ordered Ge$_{0.5}$Si$_{2.5}$N$_{4}$ (No. 6)
functional: GFN1-xTB (tight binding)
mean electron mass: 0.89 m_e

Al$_{3}$LuO$_{6}$ (No. 146), -0.8% uniaxial strain along [1-100]
functional: PBE
mean electron mass: 0.38 m_e

AlP$_{2}$Sc (No. 156)
functional: PBE
mean electron mass: 0.87 m_e

anatase O$_{2}$Ti (No. 141), +1.6% biaxial strain in the (100) plane, other dimensions held
functional: PBE
mean electron mass: 0.63 m_e
observed: unstrained O2Ti (anatase, I41/amd): electron mass 1 m_e (smallest effective mass, slightly oxygen-deficient)